Computed values

CdTi8Zn [Cmmm, No. 65] by DFT (PBEsol) (remark: doubtful: it relaxed to a cell whose proportions differ from the given one's by over 8%) → longitudinal wave velocity of the polycrystalline aggregate 5.359 km/s, polycrystalline shear wave velocity 2.586 km/s, Debye temperature (elastic) 339.4 K
Cd4HgTe5 [I-4m2] by PET-OMat-S (machine-learned potential) → B_0 34 GPa